Computed values

As3Ga4N (#25), on the lattice of Ga4NP3 by r2SCAN (remark: without LO-TO splitting) => highest optical phonon frequency at Γ 597 cm^-1
Mg3STe2 (P-3m1) by r2SCAN => formation energy per atom -1.1 eV per atom